## gaseous C5H7N2 (SMILES [CH2]n1[c-][n+](C)cc1)
ωB97M-V//ωB97X-D3(BJ) results
remark: not checked against measurements
adiabatic electron affinity: 0.33 eV

## m-hafnium(IV) oxide, manganese-for-hafnium substitution (Mn_Hf), under the most favourable growth conditions for the dopant, Δμ_Mn = -2.88 eV and Δμ_Hf = -8.09 eV relative to the elemental phases
r²SCAN with HSE06 band edges results
remark: a lower state may be missing; not checked against measurements
formation energy with Fermi level at valence band top (charge +3): 1.15 eV